r2SCAN with HSE06 band edges gives the Be_B defect in aragonite-type PrBO3 (remark: 4f levels left out) a (0/−1) charge transition level above the VBM of 1.33 eV and a (0/−1) charge transition level below the CBM of 5.01 eV.